Q: What does RPBE give for the (001) surface of Cu3As (Pmmn) (slab: large)?
A: The adsorption energy of atomic sulfur at the GGA-RPBE level is -0.76 eV.

Task: estimate the RPBE result for Ga₂NiSm(010) (Cmmm, #65).
Answer: adsorption energy of atomic sulfur at the GGA-RPBE level -2.14 eV

Q: What does RPBE give for Cu₈Mg(110) (I4/mmm, #139) (slab: large) (remark: relaxed again to a volume 9% larger than its try's)?
A: The adsorption energy of atomic sulfur at the GGA-RPBE level is -1.64 eV.